1. hydroxylated α-cristobalite SiO2(101) (single silanols, 4.9 OH/nm²), Si atom (in C6H18ClInSbSi2; bonded to 3 C and Sb; one of 2 alike) of the adsorbed product of the step O-InCl2* + Sb(SiMe3)3 → O-InCl(Sb(SiMe3)2)* + SiMe3Cl (earlier: InCl3 monomer binds at O-H and loses Cl as HCl), coverage = 0.61/nm2: r2SCAN ΔSCF on r2SCAN+rVV10 geometries (remark: its lab check passed, but had no case like this; the product may have lower forms; less sure, as electrons probably drifted into a level that the hole pulls down) binding energy E_b of the silicon 2p3/2 level with respect to the vacuum level of the surface without adsorbates (calibrated to one measured line) 105.66 eV, binding energy offset of the silicon 2p3/2 photoemission peak from the substrate's own peak -2.98 eV, Si 2p3/2 final-state shift vs. the substrate line -1.12 eV
2. the reaction CH3CH2OH* → CH2CH2OH* + H* on Ru(0001) precovered with 3.1 Me-amd per nm², 1.59 nm² cell, Me-amd: N,N'-dimethylacetamidinate: harmonic transition-state theory on optB88-vdW//rev-vdW-DF2 (remark: the same calculation in rev-vdW-DF2 missed its lab check on clean surfaces' barriers) log₁₀ of the forward rate constant k_f (s⁻¹) at 200 °C 0.5, log₁₀ of the forward rate constant k_f (s⁻¹) at 300 °C 2.4, log₁₀ of the forward rate constant k_f (s⁻¹) at 400 °C 3.8, log10(k_rev/s⁻¹) at 300 °C, per site at unit coverages 8.3, log10 of the reactive uptake coefficient at 300 °C, excluding site blocking by the layer -9.5